CN [Pnnm] (-0.5% (010) biaxial strain) was studied in GLLB-SC, where its computed Eg equals 5.3 eV. Within WC, BeHgZnS3 [Imm2] (+1.5% biaxial strain in the (100) plane, other dimensions held) is found to have a computed Eg of 1.1 eV. Mg2ZnS3 [P-3m1] (on the lattice of Mg2ZnSe3) was studied in HSE, where its computed Eg equals 2.4 eV. Cu2CdGeTe4 [I-42m] (same cell size and shape as Cu2ZnGeTe4) was studied in vdW-DF-cx, where its computed Eg equals 0.0 eV.